r2SCAN meta-GGA predicts that the (0001) surface of CoNi3Pt8 (P-3m1) (slab: large) has an adsorption energy of F by r2SCAN of 0.80 eV.